Crystal & Case & Method & Remark & Vacuum-aligned highest occupied eigenvalue of the initial slab [eV] & Vacuum-aligned lowest empty level of the slab before the surface reaction [eV] & Transition-state shift in the cell's outward dipole with respect to the surface before the reaction step [e Å] \\
\hline
amorphous SiO₂ surface with 4.1 OH groups per square nanometer & reaction O-H* + O-B(OiPr)2* → (O)2B(OiPr)* + iPrOH (later ligand exchange; following O-H* + B(OiPr)3 → O-B(OiPr)2* + iPrOH; the grafted B is bonded to one O of the surface), calculated in a cell of 1.45 square nanometers & r2SCAN+rVV10 & one patch of a glass that a learned potential made & -7.53 & -1.50 & 0.02 \\